First-principles data

Calculations on the etch step *RuF3 + *F → RuF4(g) (the Ru is an adatom, and takes F from the terrace) on Ru(0001) with a terrace F density of 4.0 per nm² (surface unit cell of 1.01 nm²) with rev-vdW-DF2//r2SCAN+rVV10 (remark: not checked against measurements; a structure isn't fully relaxed) yield a reaction energy (to the adsorbed products, before desorption) of 0.54 eV and a reaction energy (to the adsorbed product in its lowest form found) of 0.45 eV.

With optB88-vdW//r2SCAN+rVV10, we obtain for the reaction C2F3O* → CF3* + CO* at a full inhibitor layer of CF3COOH (bound by CF3COOH → C2OF3* + O* + ½ H2; 3.9 per nm²) on clean Mo(110) (1.54 nm² surface unit cell) (remark: r2SCAN+rVV10 missed its lab check on layers' densities and losses; the products may lie far above their lowest places) a reaction energy (to the adsorbed products) of 1.33 eV.

Calculations on the reaction [C2H3O2]* + MoO2Cl2 → Cl* + [C2H3O2]MoO2Cl at a full inhibitor layer of acetic acid (bound by AcOH + OH* → C2H3O2* + H2O; 0.7 per nm²) on methylated a-SiO2 representing SiOCH, with surface densities of 2.8 nm⁻² for Si-CH3 and 1.4 nm⁻² for OH (1.45 nm² surface unit cell) with r2SCAN+rVV10 (remark: not checked against measurements; one patch of a glass that a learned potential made; the slab may have a lower form) yield a reaction energy (from the separated reactants to the adsorbed products) of -0.37 eV and a reaction energy (from the separated reactants to the separated products) of 0.27 eV.

Calculations on the surface reaction cyclo[CCCH(O)CHCHCH](a) → CHCHCHCCCHO(a) on the Rh(211) facet with r2SCAN+rVV10//rev-vdW-DF2 (remark: not checked against measurements; the slab's lower magnetic state isn't used) yield a reaction energy (each species adsorbed separately) of -0.13 eV.